{"formula": "isolated system of one neutral sodium atom and one neutral zirconium atom", "case": "lowest-energy state found, classical scattering from the repulsive branch, Na incident on Zr at rest, as a function of laboratory energy", "xc": "scalar-relativistic r2SCAN", "remark": "not checked against measurements", "nuclear stopping cross section (at 125 eV) [eV Å²]": 139, "nuclear stopping cross section (at 376 eV) [eV Å²]": 230, "nuclear stopping cross section (at 1252 eV) [eV Å²]": 381, "nuclear stopping cross section (at 3756 eV) [eV Å²]": 525}
{"formula": "an isolated pair of neutral Ni and Ga atoms", "case": "lowest electronic state found, classical scattering by the repulsive part of the potential, Ga striking Ni at rest, by laboratory energy", "xc": "scalar-relativistic r2SCAN", "remark": "not checked against measurements", "nuclear stopping cross section (at 219 eV) [eV Å²]": 383, "nuclear stopping cross section (at 656 eV) [eV Å²]": 726, "nuclear stopping cross section (at 2188 eV) [eV Å²]": 1290, "nuclear stopping cross section (at 6564 eV) [eV Å²]": 1960}
{"formula": "isolated system of one neutral lanthanum atom and one neutral lutetium atom", "case": "lowest-energy state found, classical scattering from the repulsive branch, La incident on Lu at rest, as a function of laboratory energy", "xc": "scalar-relativistic r2SCAN", "remark": "not checked against measurements", "nuclear stopping cross section (at 179 eV) [eV Å²]": 493, "nuclear stopping cross section (at 538 eV) [eV Å²]": 963, "nuclear stopping cross section (at 1794 eV) [eV Å²]": 1850, "nuclear stopping cross section (at 5382 eV) [eV Å²]": 3150}
{"formula": "isolated system of one neutral hydrogen atom and one neutral arsenic atom", "case": "lowest-energy state found, classical scattering from the repulsive branch, H incident on As at rest, as a function of laboratory energy", "xc": "scalar-relativistic r2SCAN", "remark": "not checked against measurements", "nuclear stopping cross section (at 101 eV) [eV Å²]": 2.34, "nuclear stopping cross section (at 304 eV) [eV Å²]": 3.04, "nuclear stopping cross section (at 1013 eV) [eV Å²]": 3.59, "nuclear stopping cross section (at 3040 eV) [eV Å²]": 3.40}
{"formula": "isolated system of one neutral fluorine atom and one neutral zirconium atom", "case": "lowest-energy state found, classical scattering from the repulsive branch, Zr incident on F at rest, as a function of laboratory energy", "xc": "scalar-relativistic r2SCAN", "remark": "not checked against measurements", "nuclear stopping cross section (at 580 eV) [eV Å²]": 447, "nuclear stopping cross section (at 1741 eV) [eV Å²]": 824, "nuclear stopping cross section (at 5802 eV) [eV Å²]": 1390, "nuclear stopping cross section (at 17405 eV) [eV Å²]": 1880}
{"formula": "isolated system of one neutral lithium atom and one neutral lutetium atom", "case": "lowest-energy state found, classical scattering from the repulsive branch, Li incident on Lu at rest, as a function of laboratory energy", "xc": "scalar-relativistic r2SCAN", "remark": "not checked against measurements", "nuclear stopping cross section (at 104 eV) [eV Å²]": 16.2, "nuclear stopping cross section (at 312 eV) [eV Å²]": 25.5, "nuclear stopping cross section (at 1040 eV) [eV Å²]": 38.3, "nuclear stopping cross section (at 3119 eV) [eV Å²]": 48.7}
{"formula": "isolated system of one neutral sulfur atom and one neutral zinc atom", "case": "lowest-energy state found, classical scattering from the repulsive branch, S incident on Zn at rest, as a function of laboratory energy", "xc": "scalar-relativistic r2SCAN", "remark": "not checked against measurements", "nuclear stopping cross section (at 149 eV) [eV Å²]": 200, "nuclear stopping cross section (at 447 eV) [eV Å²]": 358, "nuclear stopping cross section (at 1490 eV) [eV Å²]": 630, "nuclear stopping cross section (at 4471 eV) [eV Å²]": 894}
{"formula": "isolated system of one neutral niobium atom and one neutral rhenium atom", "case": "lowest-energy state found, classical scattering from the repulsive branch, Re incident on Nb at rest, as a function of laboratory energy", "xc": "scalar-relativistic r2SCAN", "remark": "not checked against measurements", "nuclear stopping cross section (at 300 eV) [eV Å²]": 621, "nuclear stopping cross section (at 901 eV) [eV Å²]": 1280, "nuclear stopping cross section (at 3004 eV) [eV Å²]": 2550, "nuclear stopping cross section (at 9013 eV) [eV Å²]": 4280}
{"formula": "an isolated pair of neutral F and Kr atoms", "case": "lowest electronic state found, classical scattering by the repulsive part of the potential, F striking Kr at rest, by laboratory energy", "xc": "scalar-relativistic r2SCAN", "remark": "not checked against measurements", "nuclear stopping cross section (at 123 eV) [eV Å²]": 100, "nuclear stopping cross section (at 368 eV) [eV Å²]": 182, "nuclear stopping cross section (at 1227 eV) [eV Å²]": 294, "nuclear stopping cross section (at 3680 eV) [eV Å²]": 394}
{"formula": "an isolated pair of neutral Ti and Te atoms", "case": "lowest electronic state found, classical scattering by the repulsive part of the potential, Ti striking Te at rest, by laboratory energy", "xc": "scalar-relativistic r2SCAN", "remark": "not checked against measurements", "nuclear stopping cross section (at 138 eV) [eV Å²]": 259, "nuclear stopping cross section (at 413 eV) [eV Å²]": 472, "nuclear stopping cross section (at 1375 eV) [eV Å²]": 799, "nuclear stopping cross section (at 4125 eV) [eV Å²]": 1230}
{"formula": "isolated system of one neutral aluminum atom and one neutral germanium atom", "case": "lowest-energy state found, classical scattering from the repulsive branch, Al incident on Ge at rest, as a function of laboratory energy", "xc": "scalar-relativistic r2SCAN", "remark": "not checked against measurements", "nuclear stopping cross section (at 137 eV) [eV Å²]": 167, "nuclear stopping cross section (at 411 eV) [eV Å²]": 292, "nuclear stopping cross section (at 1371 eV) [eV Å²]": 490, "nuclear stopping cross section (at 4114 eV) [eV Å²]": 676}
{"formula": "an isolated pair of neutral Tc and Bi atoms", "case": "lowest electronic state found, classical scattering by the repulsive part of the potential, Tc striking Bi at rest, by laboratory energy", "xc": "scalar-relativistic r2SCAN", "remark": "not checked against measurements", "nuclear stopping cross section (at 147 eV) [eV Å²]": 373, "nuclear stopping cross section (at 441 eV) [eV Å²]": 719, "nuclear stopping cross section (at 1468 eV) [eV Å²]": 1360, "nuclear stopping cross section (at 4405 eV) [eV Å²]": 2290}
{"formula": "isolated system of one neutral silicon atom and one neutral tungsten atom", "case": "lowest-energy state found, classical scattering from the repulsive branch, Si incident on W at rest, as a function of laboratory energy", "xc": "scalar-relativistic r2SCAN", "remark": "not checked against measurements", "nuclear stopping cross section (at 115 eV) [eV Å²]": 104, "nuclear stopping cross section (at 346 eV) [eV Å²]": 192, "nuclear stopping cross section (at 1153 eV) [eV Å²]": 331, "nuclear stopping cross section (at 3458 eV) [eV Å²]": 506}
{"formula": "isolated system of one neutral selenium atom and one neutral zirconium atom", "case": "lowest-energy state found, classical scattering from the repulsive branch, Se incident on Zr at rest, as a function of laboratory energy", "xc": "scalar-relativistic r2SCAN", "remark": "not checked against measurements", "nuclear stopping cross section (at 187 eV) [eV Å²]": 432, "nuclear stopping cross section (at 560 eV) [eV Å²]": 796, "nuclear stopping cross section (at 1866 eV) [eV Å²]": 1400, "nuclear stopping cross section (at 5597 eV) [eV Å²]": 2230}
{"formula": "isolated system of one neutral krypton atom and one neutral cesium atom", "case": "lowest-energy state found, classical scattering from the repulsive branch, Kr incident on Cs at rest, as a function of laboratory energy", "xc": "scalar-relativistic r2SCAN", "remark": "not checked against measurements", "nuclear stopping cross section (at 163 eV) [eV Å²]": 472, "nuclear stopping cross section (at 489 eV) [eV Å²]": 827, "nuclear stopping cross section (at 1631 eV) [eV Å²]": 1450, "nuclear stopping cross section (at 4892 eV) [eV Å²]": 2270}
{"formula": "isolated system of one neutral phosphorus atom and one neutral selenium atom", "case": "lowest-energy state found, classical scattering from the repulsive branch, Se incident on P at rest, as a function of laboratory energy", "xc": "scalar-relativistic r2SCAN", "remark": "not checked against measurements", "nuclear stopping cross section (at 355 eV) [eV Å²]": 514, "nuclear stopping cross section (at 1065 eV) [eV Å²]": 882, "nuclear stopping cross section (at 3550 eV) [eV Å²]": 1470, "nuclear stopping cross section (at 10649 eV) [eV Å²]": 2060}